Simulation summary

Calculations on RbLiZnO2(100) surface [No. 12] (14.3 Å thick layer) with HSE03 (remark: doubtful: it includes the strain energy of another functional's geometry) yield a γ_surf of 0.53 J/m2.

Calculations on Ti2TaMo6(010) surface [No. 12] (19.8 Å thick layer) with PET-MAD-S 1.6 (machine-learned potential) yield a γ_surf of 2.98 J/m2.